First-principles data

NbVF6 in I4/mmm, uniaxially strained by -0.5% along [110] by HSE -> net spin moment 0.0 μB/atom
SnMgSe2 in P63mc by r2SCAN+rVV10 -> computed bandgap 1.1 eV